First-principles data

CH3C-covered Mo(110) (surface cell area 1.12 nm²) was studied in RPBE//rev-vdW-DF2 (remark: a forced packing, past saturation), where its E_f per adsorbate at 11.6 nm⁻² (average, referenced to CH4(g) and H2(g)) equals 2.85 eV.
a 2-atom Cu cluster on clean beta-phase Mo2N(001) (lowest-energy isomer identified, without surface reaction) was studied in DFT (PBEsol) (remark: the same calculation in r2SCAN+rVV10 missed its lab check), where its cluster binding energy per atom vs. separated adatoms on the surface (positive = bound) equals -0.26 eV, its E_(N−1) + E1 − EN (adsorbed clusters and isolated adatom) equals -0.52 eV, its energy per metal atom referenced to the bulk phase of the metal equals 0.71 eV and its Eb = (E_slab + n E_atom − E_cluster/slab)/n equals 3.37 eV.
dissociative electron attachment to gas-phase AsO2F yielding F⁻ and AsO2 was studied in B2GP-PLYP-D3(BJ)//ωB97X-D3(BJ) (remark: not checked against measurements), where its thermochemical threshold Eth(0 K) equals 0.44 eV.
the reaction NiCp(NO)(g) + 2 SiH4(g) → NiSi2(s) + CpH(g) + 7/2 H2(g) + NO(g) was studied in rev-vdW-DF2 (remark: this method missed its lab check, putting depositions too far uphill), where its reaction energy without zero-point or thermal corrections equals -0.41 eV, its thermodynamic driving force as ΔG of reaction at 200 °C, each gas at 1 bar equals -1.89 eV, its thermodynamic driving force as ΔG of reaction at 300 °C, each gas at 1 bar equals -2.18 eV and its thermodynamic driving force as ΔG of reaction at 400 °C, each gas at 1 bar equals -2.48 eV.
Within HSE06 hybrid DFT, the N_O–Li_Zn center in IGZO (InGaZnO4) [P2/m] (Ga and Zn ordered in rows, charge +3, spin 1/2, on the O site with 2 Ga and 2 Zn at a mean 1.99 Å, about C1 symmetry, nucleus: Zn with 4 O at 1.93 to 2.16 Å, 3.01 Å from the atom with the most spin) (remark: the isotropic part lacks core polarization) is found to have a ⁶⁷Zn HFC tensor eigenvalue of least magnitude of -0.62 MHz, a principal component of A(⁶⁷Zn) with the second-largest absolute value of -1.32 MHz and a ⁶⁷Zn principal hyperfine coupling constant (largest in magnitude) of -1.57 MHz.
The N_i–As_Si center in 4H-silicon carbide (4H polytype, charge +1, spin 1/2, on the quasi-cubic site of Si, about C1 symmetry, nucleus: Si with 1 N at 1.72 Å and 3 C at 1.84 to 1.91 Å, 2.52 Å from the atom with the most spin, mean of 2 alike) was studied in DD-PBE0 on HSE06 geometries (remark: the isotropic part lacks core polarization), where its ²⁹Si a_iso equals -72.6 MHz and its axial component b of the ²⁹Si hyperfine tensor (A∥ = a + 2b) equals -5.14 MHz.
Re_Au in face-centered cubic gold was studied in RPBE (remark: the same calculation in PBEsol missed its lab check), where its relaxation volume ΔV_rel equals -2.7 Å³, its slope of the defect formation energy versus biaxial strain in the (111) plane (tensile positive) equals 12 meV/% and its slope of defect formation energy vs. axial tensile strain, uniaxial stress in the [100] direction equals 2 meV/%.
Within collision theory for hard spheres 5 Å across, the gas-phase ligand exchange In(CH3)3 + BH3 → InH(CH3)2 + BH2CH3 (remark: not checked against measurements; no saddle was found, and the real rate may be far lower) is found to have a decadic logarithm of an upper limit on the reaction rate constant in cm³ per molecule per second at 100 °C in the high-pressure limit of -9.2, a decadic logarithm of an upper limit on the reaction rate constant in cm³ per molecule per second at 200 °C in the high-pressure limit of -9.2, a decadic logarithm of an upper limit on the reaction rate constant in cm³ per molecule per second at 300 °C in the high-pressure limit of -9.1 and a decadic logarithm of an upper limit on the reaction rate constant in cm³ per molecule per second at 400 °C in the high-pressure limit of -9.1.
Within PBE0-D3(BJ)//ωB97X-D3(BJ), the gas-phase dissociative ionization e⁻ + BH2Ph → BHPh⁺ + H + 2 e⁻ (remark: not checked against measurements) is found to have a thermochemical threshold Eth(0 K) of 10.86 eV.
Within HSE06 hybrid DFT, 1T-HfSe2 (monolayer, free-standing), defect: Bi adatom is found to have a lowest-energy charge state for a mid-gap Fermi level of 1 e, a most positive stable charge state of 2 e and a lower limit of the stable charge-state range of 0.00 e.
AlCl3 adsorbed on bare β-Ga2O3(010) (coverage 0.73 per nm², intact) was studied in r2SCAN+rVV10 (remark: the surface is metastable, as it has a lower form; at best metastable, as a reacted form is lower in r2SCAN+rVV10), where its Q_Bader(adsorbate), net equals 0.27 e and its vacuum energy level shift on adsorption equals 0.54 eV.
the gas-phase conversion of TaF5 to TaClF4 via protonolysis by HCl with release of HF was studied in ωB97M-V//ωB97X-D3(BJ) (remark: this method missed its lab check on activation energies; the saddle lies below the separated products), where its enthalpy of the singlet transition state relative to the separated reactants at 298 K equals 16.0 kJ mol⁻¹.